Q: What does GGA-PBEsol give for monoclinic NbTaLa<sub>2</sub>O<sub>8</sub> (Cm, #8)?
A: The G<sub>Hill</sub> is 61.16 GPa, the VRH-averaged elastic modulus E is 158.8 GPa, the highest zone-center phonon frequency of the computed cell is 803.6 1/cm, the mixing enthalpy with respect to Cmc21 LaTaO<sub>4</sub> and Cmc21 LaNbO<sub>4</sub> is 0.393 meV atom⁻¹, the polycrystalline Poisson's ratio ν (Hill average) is 0.298 and the isotropic aggregate V<sub>P</sub> is 5.515 km/s.

Q: What does PET-OMAD-S+D3(BJ) (machine-learned potential) give for trigonal SrBaLi<sub>2</sub>Sb<sub>2</sub> (P-3m1, #164)?
A: The G<sub>Hill</sub> is 27.77 GPa, the VRH-averaged elastic modulus E is 65.44 GPa, the single-crystal elastic constant C11 is 82.01 GPa, the single-crystal elastic constant C12 is 13.39 GPa, the single-crystal elastic constant C13 is 22.36 GPa and the single-crystal elastic constant C33 is 38.72 GPa.

Q: What does r²SCAN give for orthorhombic Y<sub>2</sub>Se<sub>2</sub>Te (Immm, #71)?
A: The G<sub>Hill</sub> is 23.66 GPa, the VRH-averaged elastic modulus E is 60.00 GPa, the polycrystalline Poisson's ratio ν (Hill average) is 0.268, the isotropic aggregate V<sub>P</sub> is 3.953 km/s and the speed of sound (shear waves, polycrystal) is 2.226 km/s.

Task: estimate the GGA-PBEsol result for ZnScGaS3Te (P1).
Answer: G<sub>Hill</sub> 9.96 GPa, VRH-averaged elastic modulus E 26.35 GPa, highest zone-center phonon frequency of the computed cell 361.5 1/cm, polycrystalline Poisson's ratio ν (Hill average) 0.323, isotropic aggregate V<sub>P</sub> 3.103 km/s and speed of sound (shear waves, polycrystal) 1.589 km/s

Q: What does GGA-PBEsol give for cubic TiZrBa<sub>2</sub>O<sub>6</sub> (Fm-3m, #225)?
A: The G<sub>Hill</sub> is 105.1 GPa, the VRH-averaged elastic modulus E is 261.9 GPa, the polycrystalline Poisson's ratio ν (Hill average) is 0.246, the isotropic aggregate V<sub>P</sub> is 7.056 km/s and the speed of sound (shear waves, polycrystal) is 4.096 km/s.

Q: What does PET-OMat-S (machine-learned potential) give for hexagonal CuCaB (P-6m2, #187)?
A: The G<sub>Hill</sub> is 28.01 GPa, the VRH-averaged elastic modulus E is 74.91 GPa, the single-crystal elastic constant C11 is 120.4 GPa, the single-crystal elastic constant C12 is 86.55 GPa, the single-crystal elastic constant C13 is 43.19 GPa and the single-crystal elastic constant C33 is 113.5 GPa.

Task: estimate the GGA-PBEsol result for CaCdZnO3 (P21/m).
Answer: G<sub>Hill</sub> 50.48 GPa, VRH-averaged elastic modulus E 135.3 GPa, polycrystalline Poisson's ratio ν (Hill average) 0.340, isotropic aggregate V<sub>P</sub> 5.808 km/s and speed of sound (shear waves, polycrystal) 2.859 km/s

Q: What does PET-OMat-S (machine-learned potential) give for tetragonal GaTiZr<sub>4</sub> (P4/mmm, #123)?
A: The G<sub>Hill</sub> is 25.73 GPa, the VRH-averaged elastic modulus E is 70.57 GPa, the single-crystal elastic constant C11 is 118.9 GPa, the single-crystal elastic constant C12 is 65.97 GPa, the single-crystal elastic constant C13 is 86.26 GPa and the single-crystal elastic constant C33 is 111.2 GPa.

Q: What does PET-OMat-S (machine-learned potential) give for In4GaAl3P8 (P-4m2)?
A: The G<sub>Hill</sub> is 37.55 GPa, the VRH-averaged elastic modulus E is 95.59 GPa, the single-crystal elastic constant C11 is 128.5 GPa, the single-crystal elastic constant C12 is 30.09 GPa, the single-crystal elastic constant C13 is 52.93 GPa and the single-crystal elastic constant C33 is 102.4 GPa.

Q: What does PET-OMat-S (machine-learned potential) give for trigonal GaIn<sub>2</sub>PAs<sub>2</sub> (P3m1, #156)?
A: The G<sub>Hill</sub> is 28.50 GPa, the VRH-averaged elastic modulus E is 72.46 GPa, the single-crystal elastic constant C11 is 95.38 GPa, the single-crystal elastic constant C12 is 32.95 GPa, the single-crystal elastic constant C13 is 28.29 GPa and the single-crystal elastic constant C33 is 105.5 GPa.

Task: estimate the PET-MAD-S 1.6 (machine-learned potential) result for Ga7AsSb6 (R3m).
Answer: G<sub>Hill</sub> 30.81 GPa, VRH-averaged elastic modulus E 76.98 GPa, single-crystal elastic constant C11 97.04 GPa, single-crystal elastic constant C12 30.81 GPa, single-crystal elastic constant C13 24.63 GPa and single-crystal elastic constant C33 106.3 GPa

Task: estimate the GGA-PBEsol result for rhombohedral Cd<sub>2</sub>Mg<sub>2</sub>KSb<sub>3</sub> (R-3m, #166).
Answer: G<sub>Hill</sub> 17.91 GPa, VRH-averaged elastic modulus E 44.80 GPa, single-crystal elastic constant C11 69.78 GPa, single-crystal elastic constant C12 24.90 GPa and single-crystal elastic constant C13 12.98 GPa